{"formula": "Fe2CoNi2Ir7", "sg": "Cmm2", "case": "superlattice with 2/2 periodicity", "xc": "GGA-PBEsol", "net magnetization [Bohr magnetons per atom]": 0.42}